* Mg4STe3 (P-4m2): PBE calculated lowest direct band-gap energy E_dir 2.076 eV
* trigonal tantalum niobium nitride TaNbN2 (#164), P-3m1-type order, 25% pairs of dissimilar atoms: PBEsol calculated VBM–CBM gap 0.0 eV